amorphous Al2O3 with 7.2 OH/nm², reaction WF6 → WF5* + F* at a full inhibitor layer of acetic acid (bound by AcOH + OH* → C2H3O2* + H2O; 5.4 per nm²), less one molecule per cell,, 1.11 nm² supercell, gas pressure 10 Pa by transition-state theory on optB88-vdW//r2SCAN+rVV10 (remark: not checked against measurements; a higher saddle may lie on the way; a product has no bond to the surface, and might desorb; a surface atom is drawn up, over an unknown barrier; from a constrained structure, not a true saddle; one patch of a glass that a learned potential made; the reference layer relaxed to a lower form; the slab has a lower form; the top may be a constrained point on the way into the layer; with estimated vibrations) => lg(r_net / s⁻¹) per site, competing pathways excluded, T = 250 °C -20.9, lg(r_net / s⁻¹) per site, competing pathways excluded, T = 400 °C -16.4, lg(r_net / s⁻¹) per site, competing pathways excluded, T = 550 °C -13.7
β-Si3N4(0001) with 6.0 NH2 and 6.0 NH per nm², etch step (*N)2(*NH)GeF + HCl(g) → (*N)2GeClF···*NH2 (HCl adding across the Ge-N back bond (to *NH); Ge in place of the reacting Si atom), 1.50 nm² cell by r2SCAN+rVV10 (remark: not checked against measurements) => ΔE (separated reactants → product) -0.18 eV
P21/c monoclinic phase of Hf0.5Zr0.5O2 with Ga dopants at 12.5% of cation sites and charge-neutralizing O vacancies at 3.12% of sites, on a (111) polar-phase template at -2% epitaxial strain, in its own energetically favored orientation, one Hf14Zr14Ga4O62 quasirandom configuration by r2SCAN+rVV10 (remark: the monoclinic phase is strongly distorted) => volumetric mass density 7.680 g/cm^3, effective polar phonon frequency 320 cm⁻¹
α-cristobalite SiO2(101) with 4.9 single silanols per nm², surface O atom (bonded to H and Si, and to Al of the adsorbate; level with the adsorbate-free surface's top heavy atom) beside the adsorbed product of the step O-AlCl2* + H2O → O-AlCl(OH)* + HCl (earlier: AlCl3 monomer binds at O-H and loses Cl as HCl), coverage 0.61 per nm² by HSE06 ΔSCF on r2SCAN+rVV10 geometries (remark: its lab check passed, but had no case like this; the product may have lower forms) => O 1s binding energy (referenced to the vacuum level of the adsorbate-free surface, calibrated to one measured line) 540.33 eV, O 1s chemical shift referenced to the substrate's own O 1s line 2.38 eV
monoclinic ZrO2(-111), hydroxylated (4.5 bridging OH per nm²), reaction O-H* + Ru(PhEt)(Et-chd) → O-Ru(Et-chd)(PhEt·H)* (Ru(PhEt)(Et-chd) = (1-ethyl-1,4-cyclohexadiene)(ethylbenzene)ruthenium), 1.33 nm² surface unit cell by r2SCAN+rVV10 (remark: not checked against measurements) => energy change of reaction from isolated reactants to adsorbed products 0.00 eV
amorphous Si46N32C26H28 (SiCN:H, [H] = 21 at.%), reaction Si-N + NH3 → Si-NH2 + H-N of one molecule with one Si-N bond, single representative site, bond length 1.73 Å, nearest neighbors 1 H, 2 N and 1 C for the attacked Si and 3 Si for the leaving N, Si–N–Si angles of 123° and 126° with the breaking bond by transition-state theory on r2SCAN+rVV10 (remark: not checked against measurements; the glass is a bond-switching model; other bonds change too; this glass's gap and easiest reactions may be those of defects; may be several orders of magnitude too high; includes the molecule's move from another atom, where it may react more easily; the attacked bond doesn't fully break; no tunnelling or back reaction) => base-10 logarithm of the unimolecular rate constant in s⁻¹ for reaction of the pre-reactive complex at 25 °C -1.8
2×1-reconstructed Si(100) with both atoms of each dimer terminated by one H apiece, reaction [C4H10O3P]* + Ru(tmm)(CO)3 → [C4H10O3P]Ru(tmm)(CO)2* + CO (Ru(tmm)(CO)3 = tricarbonyl(trimethylenemethane)ruthenium) at a full inhibitor layer of butylphosphonic acid (bound by BuPO3H2 + H* → PC4H10O3* + H2; 5.1 per nm²), 1.18 nm² surface unit cell by HSE06-D3(BJ)//r2SCAN+rVV10 (remark: not checked against measurements; from a constrained structure, not a true saddle) => apparent activation energy relative to the separated reactants 5.91 eV, ETS − EIS, with the adsorbed state as initial state (IS) 6.34 eV
Mo native oxide, modeled as a-MoO3 with 4.1 OH/nm², reaction [C6H6N]* + Hf(NMe2)4 → NMe2* + [C6H6N]Hf(NMe2)3 (Hf(NMe2)4 = tetrakis(dimethylamido)hafnium) at a full inhibitor layer of aniline (bound by aniline + OH* → C6H6N* + H2O; 2.7 per nm²), 1.46 nm² surface unit cell by optB88-vdW//r2SCAN+rVV10 (remark: not checked against measurements; a structure isn't fully relaxed; one patch of a glass that a learned potential made) => energy change of reaction from isolated reactants to adsorbed products -1.10 eV
monoclinic HfO2 [P21/c], C on O's site next to interstitial H, charge 0, spin 1/2, on the O site with 3 Hf at a mean 2.08 Å, about C1 symmetry, nucleus: Hf with 6 O at 2.08 to 2.21 Å, 1 C at 2.18 Å and 1 H at 2.24 Å, 2.18 Å from the atom with the most spin by DFT-HSE06 (remark: this charge is never the stable one; the isotropic part lacks core polarization) => Hf-177 isotropic HFCC 24.6 MHz, axial hyperfine constant b of hafnium-177 with A∥ = a + 2b 3.55 MHz
amorphous InGaZnO4 (cooled at 3 K/ps), Zn atom (bonded to 4 O at 1.90 to 2.00 Å), defect-free, quenched sample 3 by DFT-r2SCAN (remark: such values missed their lab check; a learned potential made the glass) => zinc-67 quadrupolar coupling C_Q -18.3 MHz, EFG asymmetry parameter η 0.54
hexafluoroacetylacetone (enol) adsorbed on bare rutile TiO2(110), intact molecule, surface coverage 0.87 nm^-2 by r2SCAN+rVV10 (remark: at best metastable, as a reacted form is lower in r2SCAN+rVV10) => net Bader charge of the adsorbate -0.04 e, change in vacuum level on adsorption 0.12 eV
perovskite BaTiO3 with 6 Ba replaced by Ca in a supercell of 8 formula units, 1 SQS cell, unstressed, sp. gr. P42mc, apc ≤ bpc ≤ cpc by DFT-PBEsol (remark: not checked against measurements) => unit-cell edge length a 3.846 Å, unit cell parameter b 3.846 Å, lattice constant c 3.910 Å, unit-cell volume per formula unit (V/Z) 57.82 Å3